crystal; space group; method; result
BaCaN; R3m, rhombohedral; r2SCAN+rVV10; "average Bader volume of Ba 33.1 Å3; average Bader volume of Ca 31.2 Å3; average Bader volume of N 21.4 Å3"
Sr12Au5N2; C2/m; r2SCAN; "average Bader volume of Sr 25.3 Å3; average Bader volume of Au 57.8 Å3; average Bader volume of N 24.2 Å3"
Bi2In5; C2/m, monoclinic; r2SCAN+rVV10; "average Bader volume of In 27.1 Å3; average Bader volume of Bi 34.5 Å3"
Ca2MgZn4In3; P-4m2; r2SCAN; "average Bader volume of Ca 15.8 Å3; average Bader volume of Mg 8.1 Å3; average Bader volume of Zn 23.9 Å3; average Bader volume of In 29.6 Å3"
Rh4Sc3Zr; R-3m, rhombohedral; r2SCAN; "average Bader volume of Sc 10.2 Å3; average Bader volume of Zr 13.1 Å3; average Bader volume of Rh 22.9 Å3"
Au8Cu3Ga2; P2/m, monoclinic; r2SCAN; "average Bader volume of Cu 11.1 Å3; average Bader volume of Au 20.8 Å3; average Bader volume of Ga 12.4 Å3"
AsHf2Zn; P21/m, monoclinic; r2SCAN; "average Bader volume of Hf 15.6 Å3; average Bader volume of Zn 18.1 Å3; average Bader volume of As 22.1 Å3"
Cu4InTb; F-43m, cubic; r2SCAN; "average Bader volume of Tb 15.8 Å3; average Bader volume of Cu 14.1 Å3; average Bader volume of In 20.2 Å3"
Nb2Se3S; P3m1; r2SCAN+rVV10; "average Bader volume of Nb 13.6 Å3; average Bader volume of Se 26.2 Å3; average Bader volume of S 23.9 Å3"
Cu2Zr3; I4/mmm, tetragonal; r2SCAN; "average Bader volume of Zr 19.8 Å3; average Bader volume of Cu 16.4 Å3"
CrRb3Sc2Te6; C2/m, monoclinic; r2SCAN+rVV10; "average Bader volume of Rb 29.1 Å3; average Bader volume of Sc 12.0 Å3; average Bader volume of Cr 13.0 Å3; average Bader volume of Te 44.6 Å3"
Na3NpS6Y2; C2/m, monoclinic; r2SCAN; "average Bader volume of Na 9.4 Å3; average Bader volume of Y 14.5 Å3; average Bader volume of Np 20.7 Å3; average Bader volume of S 33.4 Å3"
HfMnO6Sr2; P4/mmm, tetragonal; r2SCAN+U; "average Bader volume of Sr 16.1 Å3; average Bader volume of Mn 6.9 Å3; average Bader volume of Hf 9.2 Å3; average Bader volume of O 12.9 Å3"
ClCuLaNb2O7; Pbam, orthorhombic; r2SCAN+U; "average Bader volume of La 17.0 Å3; average Bader volume of Cu 11.7 Å3; average Bader volume of Nb 9.4 Å3; average Bader volume of O 14.3 Å3; average Bader volume of Cl 29.4 Å3"
BaHg2Tl2; P42/mnm, tetragonal; r2SCAN; "average Bader volume of Ba 29.2 Å3; average Bader volume of Hg 30.2 Å3; average Bader volume of Tl 31.4 Å3"
C10H10BrClN2OS; P-1; r2SCAN+rVV10; "average Bader volume of C 9.4 Å3; average Bader volume of H 5.3 Å3; average Bader volume of O 17.2 Å3; average Bader volume of N 13.9 Å3; average Bader volume of S 28.5 Å3; average Bader volume of Br 36.1 Å3"